DFT results

crystal  space group  case  method  remark  formation energy [eV per atom]
tetragonal sodium silver chloride (NaAgCl2)  P4/mmm, no. 123  -  vdW-DF  -  -1.46
MoSeTe  -  isolated sheet  MS2  doubtful: it includes the strain energy of another functional's geometry  -0.39
orthorhombic Fe7Co intermetallic  Cmmm, no. 65  -  GGA-PBE  doubtful: it includes the strain energy of another functional's geometry  0.00
monoclinic SnGe3Se4  Pm, no. 6  -  SevenNet-l3i5 (machine-learned potential)  doubtful: it includes the strain energy of another functional's geometry  -0.27
tetragonal GeSb2Se4  I-4m2, no. 119  -  PET-OMAD-S (machine-learned potential)  doubtful: it includes the strain energy of another functional's geometry  -0.16
tetragonal tantalum chromium nitride (Ta3Cr3N4)  P4mm, no. 99  -  GGA-PBEsol  doubtful  -0.87
hexagonal Th5Bi3 intermetallic  P6_3/mcm, no. 193  -  GGA-PBEsol  -  -0.45
trigonal ZrSSe  P3m1, no. 156  -  GGA-PBEsol  doubtful: it includes the strain energy of another functional's geometry  -1.52